- perovskite neodymium chromite(111) slab: r2SCAN+U (remark: may be polar) γ_surf 1.94 J m⁻²
- Ti2Si (I4/mcm), (112) surface: DFT-r2SCAN γ_surf 2.36 J m⁻²
- Ba₂IrMgO₆(41-50) slab (P6₃mc, no. 186): DFT-r2SCAN γ_surf 0.99 J m⁻²
- Al₂GeNiO₆(2-1-13) slab (R3, no. 146): DFT-r2SCAN (remark: may be polar) γ_surf 1.84 J m⁻²